Relaxed structures from a DFT study of the reaction SiCl4* → SiCl3* + Cl* on Si-terminated TaSi2(10-12) precovered with 6.5 I per nm²

They can include metastable forms and reference structures, such as a clean host or a free molecule. Learned potentials proposed many of the starting structures, and made any amorphous part.

A slab (I10Si60Ta27), relaxed in rev-vdW-DF2 with the first 45 atoms held:
97
Lattice="14.3049 0 0 -4.6427 10.6756 0 0 0 27.5" pbc="T T F"
Si 10.787 1.638 6
Si 6.519 2.264 6.038
Si -0.298 5.197 6
Si 9.74 5.822 6.038
Si 2.923 8.755 6
Si -1.344 9.381 6.038
Si 13.721 0.529 6.488
Si 2.636 4.087 6.488
Si 5.857 7.646 6.488
Ta 8.317 0.564 6.88
Si 4.068 1.101 6.86
Ta 11.538 4.123 6.88
Si 7.289 4.66 6.86
Ta 0.454 7.681 6.88
Si 10.509 8.218 6.86
Ta 0.257 3.004 7.31
Ta 3.478 6.563 7.31
Ta 6.698 10.121 7.31
Ta 1.67 0.107 7.74
Ta 4.891 3.665 7.74
Ta 8.112 7.224 7.74
Si 9.069 3.049 7.759
Si -2.015 6.607 7.759
Si 1.205 10.166 7.759
Si 12.182 1.921 8.132
Si 1.098 5.48 8.132
Si 4.319 9.038 8.132
Si 6.761 2.045 8.581
Si 2.493 2.671 8.62
Si 9.981 5.604 8.581
Si 5.714 6.229 8.62
Si -1.103 9.162 8.581
Si 8.935 9.788 8.62
Si 9.695 0.936 9.069
Si -1.389 4.494 9.069
Si 1.831 8.053 9.069
Si 0.042 1.508 9.442
Si 3.263 5.067 9.442
Si 6.483 8.625 9.442
Ta 4.291 0.971 9.461
Ta 7.512 4.53 9.461
Ta 10.733 8.088 9.461
Ta 10.536 3.411 9.891
Ta -0.548 6.97 9.891
Ta 2.672 10.528 9.891
Ta 11.95 0.522 10.273
Si 5.033 3.457 10.338
Ta 0.862 4.069 10.255
Si 8.248 6.99 10.313
Ta 4.084 7.67 10.347
Si -2.812 10.585 10.305
Si 8.186 2.304 10.705
Si 11.387 5.868 10.685
Si 0.277 9.445 10.664
Si 12.795 3.054 11.129
Si 9.076 9.522 11.127
Si 4.956 10.273 11.116
Si 1.716 6.636 11.225
Si 2.709 2.487 11.256
Si 5.816 6 11.276
Si 8.912 4.883 11.735
Si -2.162 8.441 11.672
Si 5.706 1.358 11.752
Ta 6.745 8.559 11.942
Ta 3.436 4.928 12.028
Si 2.355 8.997 12.03
Ta 0.267 1.402 12.078
Si -0.728 5.414 12.133
Si 10.46 1.825 12.187
Ta 3.317 0.253 12.372
Ta 6.564 3.775 12.393
Ta 9.739 7.336 12.401
Ta 7.993 0.751 12.842
Si 1.049 3.856 12.848
Ta 11.168 4.372 12.826
Ta 0.004 7.977 12.805
Si 12.261 0.297 12.883
Si 4.48 8.767 13.027
Si -3.757 9.735 12.997
Si 7.4 6.342 13.055
Si 4.236 2.755 13.317
Si 8.88 3.078 13.486
Si -2.302 6.713 13.497
Si 0.918 10.283 13.527
Si 12.929 2.696 13.73
Si 1.254 5.99 13.867
Si 5.715 10.425 14.3
I 3.769 6.56 14.528
I 1.726 0.826 14.689
I 6.741 4.982 15.106
I 9.106 8.29 15.138
I 10.19 4.063 15.536
I -1.289 8.008 15.475
I 7.012 0.239 15.565
I 4.13 2.803 15.976
I 12.898 1.647 16.182
I 0.745 4.94 16.176
